stannite CuMn₂InSe₄ (under biaxial strain of -0.75% in the (001) plane) was studied in GGA-PBEsol, where its net magnetic moment equals 0.00 μB/atom.
BaTi2Ir2 (I4/mmm) was studied in HSE, where its formation energy equals -0.60 eV/atom.
CuPdNi2 (P2/m) was studied in r²SCAN, where its net magnetic moment equals 0.39 μB/atom.
Within HSE, intermetallic Y₄ZrTiZn₆ (C2/m) is found to have a theoretical band gap of 0.00 eV.
SrAgI₃Br₃ (P1) was studied in GGA-PBEsol (remark: doubtful: the cell and its end members may not have kept one structure), where its energy of mixing from SrAgBr6 and SrAgI6 in the P-1 structure equals -10.99 meV/atom.
KNa4I5 (R-3m) was studied in HSE, where its volume equals 36.2 Å³/atom.
copper mercury indium telluride (CuHg₂InTe₄) (Cm) (under biaxial strain of +1.2% in the (010) plane) was studied in MACE-MPA-0 (machine-learned potential) (remark: without LO-TO splitting), where its highest zone-center phonon frequency equals 149 cm-1.
Within GGA-PBEsol, lanthanum zinc silicide (La₃Zn₂Si) (Cmmm) is found to have a bulk modulus of 57 GPa.